Computed values

Ba2SrPbTe4 [P2/m] by vdW-DF3-opt1 => formation energy from the elements -1.45 eV per atom
W-Zn-Cd-Mg compound W3Zn2CdMg6 [Fmmm, No. 69] by r²SCAN+SOC => DOS within ~0.4 eV of EF 0.762 states/eV per atom
hafnium titanium selenide Hf2TiSe6 [P-3m1, No. 164] by rVV10 => lowest zone-center optical phonon frequency (negative if imaginary) 18.69 cm⁻¹
InYTe2 [R3m], on the lattice of InBiTe2 by mTASK => calculated E_gap 1.20 eV
Sr2SiF8 [C2/m, No. 12] by HSE06 (remark: without LO-TO splitting) => highest Γ-point phonon frequency 816 cm⁻¹
Ca-La-Cu compound CaLaCu [Cmcm, No. 63], on the lattice of CaLaNi by r2SCAN => nearest-neighbor distance averaged over all atoms 3.007 Å, average nearest-neighbor distance at the 9-coordinate Cu site 2.974 Å
thallium lithium iridium chloride Tl2LiIrCl6 [I4/m, No. 87] by PBEsol => conduction-band effective mass 0.77 m_0
ordered In0.2Ga0.8P [Imm2, No. 44] by PET-MAD-S 1.6+D3(BJ) (machine-learned potential) => formation energy from the elements -0.48 eV per atom
BaMgGaSn2 [I-4m2] by PBEsol+SOC => DOS within ~0.2 eV of EF 0.454 states/eV per atom
Ca-Cd compound CaCd5 [P6/mmm, No. 191], on the lattice of CaAu5 by MS-B86bl => DOS within ~0.2 eV of EF 0.306 states/eV per atom
Mg-Al-Sn compound Mg4AlSn [P4/mmm, No. 123] by PET-OMAD-S (machine-learned potential) => Voigt–Reuss–Hill shear modulus 20.09 GPa, VRH-averaged elastic modulus E 51.57 GPa, elastic stiffness coefficient c11 64.52 GPa, elastic stiffness coefficient c12 25.02 GPa, elastic stiffness coefficient c13 28.87 GPa, elastic stiffness coefficient c33 62.33 GPa
barium rhodium silicide BaRh6Si4 [P-6m2, No. 187] by PBEsol => elastic stiffness coefficient c33 288.4 GPa, elastic stiffness coefficient c44 101.4 GPa, polycrystalline Poisson's ratio ν (Hill average) 0.302, aggregate compressional wave velocity VP 5.936 km s⁻¹, vt (polycrystal) 3.159 km s⁻¹, elastic Debye temperature θD 427.6 K
Mg4S2SeTe [I-42m, No. 121] by r²SCAN+rVV10 (remark: doubtful) => direction-averaged hole mass mh (harmonic mean) 1.033 m_0
ordered In0.875Al0.125Sb [F-43m, No. 216] by M06-HF => calculated E_gap 4.90 eV
β-Cr2N [P-31m] by BLYP => DOS within ~0.2 eV of EF 1.040 states/eV per atom
MnV2O4 [Fd-3m] by r2SCAN (remark: not the ground state) => net magnetization 1.29 μ_B/atom; vs expt.: saturation moment per atom 0.293 μB (spinel)
Ba5Sb2OTe [P4/mmm, No. 123] by PBEsol => elastic stiffness coefficient c13 18.49 GPa, elastic stiffness coefficient c33 63.55 GPa, elastic stiffness coefficient c44 14.34 GPa, polycrystalline Poisson's ratio ν (Hill average) 0.266, aggregate compressional wave velocity VP 3.401 km s⁻¹, vt (polycrystal) 1.920 km s⁻¹
Pd-Mn compound Pd5Mn [Cmmm, No. 65] by r²SCAN+rVV10 => cell volume per atom 14.7 Å3/atom
calcium tin selenide Ca2SnSe3 [P-3m1, No. 164] by LDA => cell volume per atom 25.1 Å3/atom
InAl5As3Sb3 [P3m1, No. 156], -1.5% biaxial strain in the (11-20) plane by HSE06 => strain along the (11-20) plane normal 0.976 %
ZrTi2SSe5 [P3m1, No. 156] by r²SCAN+rVV10 => lowest zone-center optical phonon frequency (negative if imaginary) 23.90 cm⁻¹
ordered Ge0.3Si0.7 [Imm2, No. 44], +1% uniaxial strain along [010] by Tersoff (force field) => cell volume per atom 20.9 Å3/atom
BeCd3Te4 [Cm] by HSE06 => calculated E_gap 1.88 eV
TiS2 (titanium disulfide) [P63mc, No. 186], +2.4% biaxial strain in the (0001) plane by r²SCAN+D3(BJ) => calculated E_gap 0.41 eV; vs expt.: unstrained TiS2 (CdI2 type, P-3m1): band gap 0.3 eV (single crystal)